Simulation summary

When CsNiNbO2F4 [C2] is calculated with r²SCAN+U, the volume is 16.1 Å³/atom.

We ran r²SCAN+U on MnTa3(PO4)6 [P1] and found that its magnetic moment per atom is 0.12 μ_B/atom.

When SrNiH4 [Cmcm] is calculated with DFT-r2SCAN, the volume is 9.8 Å³/atom.

We ran DFT-r2SCAN on RuIrGa2 [P4/mmm] and found that its reflectance at 450 nm is 43 %, its reflectance at 550 nm is 40 %, its reflectance at 633 nm is 35 % and its reflectance at 650 nm is 34 %.

We ran r²SCAN+U on Rb2NaCeBr6 [P2_1/c] and found that its local magnetic moment on Ce is 1.00 μ_B.

When Y3Cu2Zn4 [C2/m] is calculated with DFT-r2SCAN, the Y 4d PDOS per atom integrated over occupied states is 2.5, the occupied Y 4d band centre relative to EF is -1.98 eV, the Cu 3d PDOS per atom integrated over occupied states is 9.7, the occupied Cu 3d band centre relative to EF is -3.10 eV, the Zn 3d PDOS per atom integrated over occupied states is 9.9 and the occupied Zn 3d band centre relative to EF is -7.26 eV.

We ran DFT-r2SCAN on CaMnIn4S8 [R3m] and found that its shortest Mn–S bond length is 2.53 Å, its shortest In–S bond length is 2.54 Å and its shortest Ca–S bond length is 2.61 Å.

We ran DFT-r2SCAN on NiGaS2 [I2_12_12_1] and found that its ΔHf is -0.62 eV atom⁻¹.

When Zr4TaZn3 [P4/mmm] is calculated with DFT-r2SCAN, the Zr 4d PDOS per atom integrated over occupied states is 3.4, the occupied Zr 4d band centre relative to EF is -1.61 eV, the Ta 5d PDOS per atom integrated over occupied states is 4.0, the occupied Ta 5d band centre relative to EF is -1.46 eV, the Zn 3d PDOS per atom integrated over occupied states is 9.9 and the occupied Zn 3d band centre relative to EF is -7.20 eV.

When Rb4P21I [Cmcm] is calculated with r²SCAN+rVV10 shifted to the HSE06 gap, the index of refraction along a at a wavelength of 589 nm is 2.83, the n (E ∥ b, λ = 589 nm) is 2.54 and the RI at 589 nm (along c) is 2.64.

We ran DFT-r2SCAN on NiRh2InB [P4/mmm] and found that its shear modulus of elasticity is 89.1 GPa, its Young's modulus E is 233 GPa, its Poisson ratio is 0.31, its mass density is 9.87 g cm⁻³, its bulk modulus B is 204 GPa and its A^U is 0.47.

When La2FeSn4 [Amm2] is calculated with DFT-r2SCAN, the volume is 27.1 Å³/atom.

When CaCeY2N4 [P2/m] is calculated with r²SCAN + SOC, the valence-band spin-splitting energy is 0.00 meV, the coefficient α of the SOC-induced valence-band spin splitting is 0.00 eV Å, the CB spin splitting is 0.00 meV and the SOC-induced spin-splitting parameter α (conduction band) is 0.00 eV Å.

We ran DFT-r2SCAN on CaY2Ag2 [P4/mbm] and found that its bulk resistivity times mean free path along the axis where the product is largest is 22.0 ×10⁻¹⁶ Ω m².

We ran DFT-r2SCAN on Sc2PdPt2Zn [Ibam] and found that its avg. Bader charge (Sc) is 1.69 e, its avg. Bader charge (Pd) is -0.45 e, its avg. Bader charge (Pt) is -1.63 e and its avg. Bader charge (Zn) is 0.33 e.

We ran r²SCAN+rVV10 on beta-cadmium indium selenide [I-4] and found that its bulk modulus B is 34 GPa.